{"formula": "Ba2VNbO6", "sg": "P4/mmm", "xc": "PBEsol", "remark": "doubtful", "max. atomic spin moment ms [Bohr magnetons]": 1.362}
{"formula": "Zr2NbO6", "sg": "P-3m1", "xc": "PBE", "average volume per atom [Å^3/atom]": 11}
{"formula": "LiBr", "sg": "P63mc", "case": "on the lattice of LiCl", "xc": "PBEsol", "avg. NN distance rNN [Å]": 2.355, "Br-site bond length averaged over the 4 nearest neighbours [Å]": 2.357}
{"formula": "Li2CdSiO4", "sg": "C2221", "case": "+1.5% [001] uniaxial strain, lateral dimensions fixed", "xc": "PBE", "avg. NN distance rNN [Å]": 1.807, "shortest Cd–neighbor distance in the first coordination shell [Å]": 2.176, "distance from Cd to its farthest first-shell neighbor [Å]": 2.240}